Calculated properties

Q: What does hybrid DFT (HSE06) give for orthorhombic Pb2Si3Ge5 (space group Imm2, orthorhombic) (remark: doubtful: it includes the strain energy of another functional's geometry)?
A: The formation energy from the elements is 0.18 eV atom⁻¹.

Task: estimate the DFT-PBEsol result for tetragonal Ag2Pt9Ni3Ir2 (space group I4/mmm, tetragonal).
Answer: calculated density 18.40 g/cm3, average nearest-neighbor distance ⟨dNN⟩ 2.668 angstrom, unit cell dimension a 5.442 angstrom, c 15.43 angstrom, avg. distance from Ni to its 12 NNs 2.708 angstrom and avg. distance from Pt to its 12 NNs 2.729 angstrom